amorphous In-Ga-Zn oxide (In:Ga:Zn = 5:1:6), H atom (of a hydroxyl; nearest O at 0.974 and 2.11 Å; its O has Zn at 2.01 Å (which has 4 O), Zn at 2.08 Å (4 O), Zn at 2.14 Å (5 O)) at interstitial H (charge +1; as a hydroxyl; nearest metals Zn at 2.5 Å, Zn at 2.5 Å, Zn at 2.5 Å, Zn at 2.6 Å and Zn at 2.8 Å) | HSE06 on r2SCAN geometries (remark: such values missed their lab check, which had only other elements; a learned potential made the glass; includes a lasting rearrangement of the glass) | ²H quadrupole coupling constant C_Q 0.274 MHz | EFG asymmetry parameter η 0.01
amorphous InGaO_x (In/Ga = 2/1), H atom (neighbours Ga at 1.58 Å (which has 3 O), In at 2.44 Å (5 O); nearest O at 2.70 and 2.74 Å) at an O vacancy holding one H (charge +1; as H on metal; the missing O was bonded to 1 In and 2 Ga; nearest metals Ga at 1.9 Å, Ga at 2.5 Å, In at 2.6 Å, In at 2.9 Å and Ga at 3.6 Å) | r²SCAN (remark: such values missed their lab check, which had only other elements; a learned potential made the glass) | ²H quadrupole coupling constant C_Q 0.071 MHz | EFG asymmetry parameter η 0.17
amorphous GaZnO_x (Ga/Zn = 2/1), H atom (of a hydroxyl; nearest O at 0.971 and 2.19 Å; its O has Ga at 1.94 Å (which has 3 O), Zn at 2.10 Å (4 O), Zn at 2.12 Å (4 O)) at interstitial H (charge -1; as a hydroxyl; nearest metals Ga at 2.4 Å, Zn at 2.5 Å, Ga at 2.7 Å, Zn at 2.8 Å and Ga at 2.9 Å) | LAK on r2SCAN geometries (remark: such values missed their lab check, which had only other elements; a learned potential made the glass; metals trap two of the electrons; includes a lasting rearrangement of the glass) | ²H quadrupole coupling constant C_Q 0.285 MHz | EFG asymmetry parameter η 0.06
amorphous oxide with a metal composition of In:Ga:Zn = 3:1:1, H atom (neighbours Ga at 1.66 Å (which has 4 O), In at 1.99 Å (4 O); nearest O at 2.56 and 2.69 Å) at an O vacancy holding one H (charge +1; as H on metal; the missing O was bonded to 2 In and 1 Ga; nearest metals Ga at 1.8 Å, In at 2.1 Å, In at 2.6 Å, In at 3.2 Å and In at 3.7 Å) | r²SCAN (remark: such values missed their lab check, which had only other elements; a learned potential made the glass) | ²H quadrupole coupling constant C_Q 0.055 MHz | EFG asymmetry parameter η 0.53
amorphous Ga-Zn oxide (Ga:Zn = 1:2), H atom (of a hydroxyl; nearest O at 0.974 and 2.06 Å; its O has Zn at 2.00 Å (which has 5 O), Zn at 2.03 Å (4 O)) at interstitial H (charge -1; as a hydroxyl; nearest metals Zn at 2.4 Å, Zn at 2.4 Å, Zn at 2.7 Å, Zn at 2.9 Å and Ga at 3.3 Å) | LAK on r2SCAN geometries (remark: such values missed their lab check, which had only other elements; a learned potential made the glass; metals trap two of the electrons, and in HSE06 such forms are almost never as stable as charge +1; includes a lasting rearrangement of the glass) | ²H quadrupole coupling constant C_Q 0.270 MHz | EFG asymmetry parameter η 0.10
amorphous InZnO_x (In/Zn = 1/2), H atom (neighbours Zn at 1.69 Å (which has 4 O), Zn at 1.71 Å (3 O), Zn at 2.15 Å (4 O); nearest O at 2.67 and 2.73 Å) at an O vacancy holding one H (charge +1; as H on metal; the missing O was bonded to 1 In and 3 Zn; nearest metals Zn at 1.7 Å, Zn at 2.0 Å, Zn at 2.3 Å, In at 2.8 Å and In at 3.1 Å) | HSE06 on r2SCAN geometries (remark: such values missed their lab check, which had only other elements; a learned potential made the glass; includes a lasting rearrangement of the glass; the sign means little, as η is near 1) | ²H quadrupole coupling constant C_Q -0.045 MHz | EFG asymmetry parameter η 0.92
amorphous In-Zn oxide (In:Zn = 1:1), H atom (neighbours Zn at 1.70 Å (which has 3 O), Zn at 1.71 Å (3 O), Zn at 2.13 Å (5 O); nearest O at 2.60 and 2.72 Å) at interstitial H (charge -1; as H on metal; nearest metals Zn at 1.7 Å, Zn at 1.7 Å, Zn at 2.1 Å, In at 3.4 Å and Zn at 3.5 Å) | r²SCAN (remark: such values missed their lab check, which had only other elements; a learned potential made the glass; usually not the lowest form at this charge; includes a lasting rearrangement of the glass) | ²H quadrupole coupling constant C_Q -0.043 MHz | EFG asymmetry parameter η 0.55
amorphous Ga-Zn oxide (Ga:Zn = 1:1), H atom (of a hydroxyl; nearest O at 0.961 and 2.33 Å; its O has Ga at 1.87 Å (which has 4 O), Zn at 2.10 Å (4 O)) at interstitial H (charge -1; as a hydroxyl; nearest metals Ga at 2.4 Å, Ga at 2.6 Å, Zn at 2.7 Å, Ga at 2.8 Å and Ga at 2.8 Å) | LAK on r2SCAN geometries (remark: such values missed their lab check, which had only other elements; a learned potential made the glass; metals trap two of the electrons) | ²H quadrupole coupling constant C_Q 0.315 MHz | EFG asymmetry parameter η 0.03
amorphous oxide with a metal composition of In:Ga:Zn = 2:3:1, H atom (neighbours Zn at 1.65 Å (which has 3 O), Zn at 1.68 Å (3 O); nearest O at 2.54 and 2.79 Å) at an O vacancy holding one H (charge +1; as H on metal; the missing O was bonded to 1 In, 1 Ga and 2 Zn; nearest metals Zn at 1.9 Å, Zn at 2.0 Å, Ga at 2.1 Å, In at 2.4 Å and In at 3.3 Å) | LAK on r2SCAN geometries (remark: such values missed their lab check, which had only other elements; a learned potential made the glass; the sign means little, as η is near 1) | ²H quadrupole coupling constant C_Q -0.043 MHz | EFG asymmetry parameter η 0.92
amorphous oxide with a metal composition of In:Ga:Zn = 1:3:2, H atom (of a hydroxyl; nearest O at 1.002 and 1.68 Å; its O has Ga at 1.88 Å (which has 5 O), Zn at 1.96 Å (4 O)) at interstitial H (charge +1; as a hydroxyl; nearest metals Zn at 2.3 Å, Ga at 2.3 Å, Zn at 2.8 Å, Ga at 2.9 Å and Ga at 3.0 Å) | r²SCAN (remark: such values missed their lab check, which had only other elements; a learned potential made the glass; includes a lasting rearrangement of the glass) | ²H quadrupole coupling constant C_Q 0.189 MHz | EFG asymmetry parameter η 0.12
amorphous oxide with a metal composition of In:Ga:Zn = 1:4:1, H atom (neighbours Ga at 1.66 Å (which has 5 O), Zn at 1.86 Å (5 O); nearest O at 2.46 and 2.52 Å) at an O vacancy holding two H (charge 0; as two H on metals; the missing O was bonded to 3 Ga and 1 Zn; nearest metals Ga at 1.7 Å, Ga at 2.0 Å, Ga at 2.4 Å, Zn at 2.7 Å and Ga at 3.5 Å) | HSE06 on r2SCAN geometries (remark: such values missed their lab check, which had only other elements; a learned potential made the glass) | ²H quadrupole coupling constant C_Q 0.045 MHz | EFG asymmetry parameter η 0.74
amorphous InZnO_x (In/Zn = 1/5), H atom (neighbours Zn at 1.65 Å (which has 3 O), Zn at 1.72 Å (3 O), Zn at 2.11 Å (4 O); nearest O at 2.50 and 2.65 Å) at interstitial H (charge -1; as H on metal; nearest metals Zn at 1.7 Å, Zn at 1.7 Å, Zn at 2.1 Å, Zn at 2.6 Å and In at 3.1 Å) | r²SCAN (remark: such values missed their lab check, which had only other elements; a learned potential made the glass; usually not the lowest form at this charge) | ²H quadrupole coupling constant C_Q 0.066 MHz | EFG asymmetry parameter η 0.38